Computed values

r2SCAN + harmonic transition-state theory predicts that an O vacancy near the interface of amorphous Al2O3 on amorphous InGaZn4O7 (0.7 Å into the amorphous Al2O3 from interface 1, total charge +2, reaction: H in the O vacancy + H on a nearby anion → the vacancy + H2) (remark: one path at one site in one model; only H's modes are counted, with one too many at the saddle; no tunnelling; not checked against measurements) has a hydrogen-to-deuterium isotope effect on the backward reaction rate at 125 °C of 0.8 and a hydrogen-to-deuterium isotope effect on the backward reaction rate at 400 °C of 1.0.
r2SCAN + harmonic transition-state theory predicts that a Si dangling bond (backed by three Si, a model of the Pb1 centre) near the interface of SiO2/Si(001) (model 3) (1.0 Å into the Si from interface 1, total charge +1, reaction: Si-H → bare Si + H in a nearby bond) (remark: one path at one site in one model; only H's modes are counted; no tunnelling; the same calculation in HSE06 missed its lab check) has a hydrogen-to-deuterium isotope effect on the backward reaction rate at 125 °C of 1.8 and a hydrogen-to-deuterium isotope effect on the backward reaction rate at 400 °C of 1.6.
r2SCAN + harmonic transition-state theory predicts that regular O site near the interface between amorphous In3GaZn2O8 and amorphous Al2O3 on top of it (6.7 Å into the amorphous In3GaZn2O8 from interface 2, total charge +1, reaction: O-H → H on another O, sought towards the channel's middle) (remark: one path at one site in one model; only H's modes are counted; no tunnelling; not checked against measurements) has a hydrogen-to-deuterium isotope effect on the backward reaction rate at 125 °C of 3.5 and a hydrogen-to-deuterium isotope effect on the backward reaction rate at 400 °C of 2.2.
r2SCAN + harmonic transition-state theory gives a near-interface Si dangling bond with three O neighbours in SiO2 on the polar 4H-SiC surfaces (4.6 Å into the amorphous SiO2 from interface 1, the Si face, (0001), of 4H-SiC against SiO2, total charge 0, reaction: Si• + HF → Si-F + H) (remark: one path at one site in one model; the released atom ends up bonded, not free; an end point may not be fully relaxed; more than one step, with one saddle converged; only H's modes are counted; no tunnelling; not checked against measurements) a hydrogen-to-deuterium isotope effect on the backward reaction rate at 125 °C of 2.6 and a hydrogen-to-deuterium isotope effect on the backward reaction rate at 400 °C of 1.8.
r2SCAN + harmonic transition-state theory predicts that O-vacancy defect near the interface of an amorphous HfO2 film on amorphous Al2O3 (0.9 Å into the amorphous HfO2 from interface 1, total charge +2, reaction: H in the O vacancy + H on a nearby anion → the vacancy + H2) (remark: one path at one site in one model; may include a change elsewhere in the stack; the products have a lower arrangement; only H's modes are counted, with one too many at the saddle; no tunnelling; not checked against measurements) has a hydrogen-to-deuterium isotope effect on the backward reaction rate at 125 °C of 1.4 and a hydrogen-to-deuterium isotope effect on the backward reaction rate at 400 °C of 1.3.
r2SCAN + harmonic transition-state theory predicts that a Si dangling orbital (•Si≡Ge2O) in the near-interface region of HfO2/SiO2 on (001)-oriented Si0.75Ge0.25 strained to the Si lattice (0.4 Å into the Si0.75Ge0.25 from interface 4, the lower (001) face of Si0.75Ge0.25 against SiO2, total charge +1, reaction: Si-H → bare Si + H in a nearby bond) (remark: one path at one site in one model; the bonds that change differ from those named; only H's modes are counted; no tunnelling; the same calculation in HSE06 missed its lab check) has a hydrogen-to-deuterium isotope effect on the backward reaction rate at 125 °C of 2.1 and a hydrogen-to-deuterium isotope effect on the backward reaction rate at 400 °C of 1.7.
r2SCAN + harmonic transition-state theory predicts that a Ga DB (As_2O back-bonded) near Al2O3/In0.5Ga0.5As(001) with cation termination (0.5 Å into the In0.5Ga0.5As from interface 2, the lower cation-terminated (001) face of In0.5Ga0.5As against Al2O3, total charge 0, reaction: Ga-H + HF → Ga-F + H2) (remark: one path at one site in one model; only H's modes are counted, with one too many at the saddle; no tunnelling; not checked against measurements) has a hydrogen-to-deuterium isotope effect on the backward reaction rate at 125 °C of 1.2 and a hydrogen-to-deuterium isotope effect on the backward reaction rate at 400 °C of 1.3.
r2SCAN + harmonic transition-state theory predicts that regular O site near the interface between amorphous InGaZn4O7 and amorphous HfO2 on top of it (2.0 Å into the amorphous InGaZn4O7 from interface 2, total charge +1, reaction: O-H → H on another O, sought towards the channel's middle) (remark: one path at one site in one model; only H's modes are counted; no tunnelling; not checked against measurements) has a hydrogen-to-deuterium isotope effect on the backward reaction rate at 125 °C of 3.6 and a hydrogen-to-deuterium isotope effect on the backward reaction rate at 400 °C of 2.3.
r2SCAN + harmonic transition-state theory gives a near-interface N dangling bond back-bonded to two Si for Si3N4 on Si(001) (3.3 Å into the amorphous Si3N4 from interface 1, total charge 0, reaction: N• + H2 → N-H + H) (remark: one path at one site in one model; an end point may not be fully relaxed; more than one step, with one saddle converged; only H's modes are counted; no tunnelling; not checked against measurements) a hydrogen-to-deuterium isotope effect on the backward reaction rate at 125 °C of 2.7 and a hydrogen-to-deuterium isotope effect on the backward reaction rate at 400 °C of 2.0.
r2SCAN + harmonic transition-state theory predicts that O-vacancy defect near the interface of an amorphous SiO2 film on amorphous InGaZnO4 (1.3 Å into the amorphous InGaZnO4 from interface 1, total charge +1, reaction: H in the O vacancy → the vacancy + H on a nearby anion) (remark: one path at one site in one model; the products have a lower arrangement; only H's modes are counted; no tunnelling; not checked against measurements) has a hydrogen-to-deuterium isotope effect on the backward reaction rate at 125 °C of 4.5 and a hydrogen-to-deuterium isotope effect on the backward reaction rate at 400 °C of 2.5.
r2SCAN + harmonic transition-state theory gives O-vacancy defect near the interface of an amorphous HfO2 film on amorphous InGaZnO4 (5.6 Å into the amorphous HfO2 from interface 2, total charge +2, reaction: H in the O vacancy + H on a nearby anion → the vacancy + H2) (remark: one path at one site in one model; the H2 is bound to the site; an end point may not be fully relaxed; may include a change elsewhere in the stack; the path dips below its end; only H's modes are counted, with one too many at the saddle; no tunnelling; not checked against measurements) a hydrogen-to-deuterium isotope effect on the backward reaction rate at 125 °C of 0.6 and a hydrogen-to-deuterium isotope effect on the backward reaction rate at 400 °C of 0.8.
r2SCAN + harmonic transition-state theory gives O-vacancy defect near the interface of an amorphous Al2O3 film on amorphous InGa3Zn2O8 (1.3 Å into the amorphous Al2O3 from interface 2, total charge +2, reaction: H in the O vacancy + H on a nearby anion → the vacancy + H2) (remark: one path at one site in one model; only H's modes are counted, with one too many at the saddle; no tunnelling; not checked against measurements) a hydrogen-to-deuterium isotope effect on the backward reaction rate at 125 °C of 1.0 and a hydrogen-to-deuterium isotope effect on the backward reaction rate at 400 °C of 1.0.
r2SCAN + harmonic transition-state theory predicts that an undercoordinated Si atom with three Si neighbours near the interface of a HfO2/SiO2 stack on Si(001) (0.6 Å into the Si from interface 4, the lower (001) face of Si against SiO2, total charge 0, reaction: Si-H → bare Si + H on a nearby anion) (remark: one path at one site in one model; the products have a lower arrangement; only H's modes are counted; no tunnelling; the same calculation in HSE06 missed its lab check) has a hydrogen-to-deuterium isotope effect on the backward reaction rate at 125 °C of 1.0 and a hydrogen-to-deuterium isotope effect on the backward reaction rate at 400 °C of 1.1.
r2SCAN + harmonic transition-state theory predicts that an O vacancy near the interface of SiO2 on polar GaN surfaces (0.7 Å into the amorphous SiO2 from interface 1, the Ga face, (0001), of GaN against SiO2, total charge +2, reaction: H in the O vacancy + H on a nearby anion → the vacancy + H2) (remark: one path at one site in one model; only H's modes are counted; no tunnelling; not checked against measurements) has a hydrogen-to-deuterium isotope effect on the backward reaction rate at 125 °C of 1.6 and a hydrogen-to-deuterium isotope effect on the backward reaction rate at 400 °C of 1.8.
r2SCAN + harmonic transition-state theory predicts that an O vacancy near the interface of GeO2 on Ge(001) (0.6 Å into the amorphous GeO2 from interface 1, total charge 0, reaction: Ge-Ge + HF → Ge-F + H-Ge) (remark: one path at one site in one model; the bonds that change differ from those named; may include a change elsewhere in the stack; the products have a lower arrangement; only H's modes are counted, with one too many at the saddle; no tunnelling; not checked against measurements) has a hydrogen-to-deuterium isotope effect on the backward reaction rate at 125 °C of 0.8 and a hydrogen-to-deuterium isotope effect on the backward reaction rate at 400 °C of 0.9.
r2SCAN + harmonic transition-state theory predicts that Si DB with Si_2O backbonding near the HfO2/Si(001) interface (0.4 Å into the Si from interface 1, the upper (001) face of Si against HfO2, total charge 0, reaction: Si• + HF → Si-F + H) (remark: one path at one site in one model; the released atom ends up bonded, not free; an end point may not be fully relaxed; more than one step, with one saddle converged; only H's modes are counted; no tunnelling; not checked against measurements) has a hydrogen-to-deuterium isotope effect on the backward reaction rate at 125 °C of 0.6 and a hydrogen-to-deuterium isotope effect on the backward reaction rate at 400 °C of 0.8.
r2SCAN + harmonic transition-state theory predicts that a Si dangling bond (backed by three Si) near the interface of SiO2 on Si0.75Ge0.25(001) strained to Si (0.8 Å into the Si0.75Ge0.25 from interface 2, total charge 0, reaction: Si-H → bare Si + H in a nearby bond) (remark: one path at one site in one model; the products have a lower arrangement; only H's modes are counted; no tunnelling; the same calculation in HSE06 missed its lab check) has a hydrogen-to-deuterium isotope effect on the backward reaction rate at 125 °C of 1.7 and a hydrogen-to-deuterium isotope effect on the backward reaction rate at 400 °C of 1.5.
r2SCAN + harmonic transition-state theory gives an O vacancy near the interface of amorphous Al2O3 on bixbyite In2O3(001) (2.4 Å into the bixbyite In2O3 from interface 1, total charge +2, reaction: H in the O vacancy + H on a nearby anion → the vacancy + H2) (remark: one path at one site in one model; only H's modes are counted; no tunnelling; not checked against measurements) a hydrogen-to-deuterium isotope effect on the backward reaction rate at 125 °C of 2.6 and a hydrogen-to-deuterium isotope effect on the backward reaction rate at 400 °C of 2.1.
r2SCAN + harmonic transition-state theory gives a regular Si-Si bond near the interface of SiO2 on Si0.5Ge0.5(001) strained to Si (1.6 Å into the Si0.5Ge0.5 from interface 1, total charge +1, reaction: Si-H-Si → Si-Si + H on a nearby anion) (remark: one path at one site in one model; the products have a lower arrangement; only H's modes are counted; no tunnelling; not checked against measurements) a hydrogen-to-deuterium isotope effect on the backward reaction rate at 125 °C of 5.0 and a hydrogen-to-deuterium isotope effect on the backward reaction rate at 400 °C of 2.7.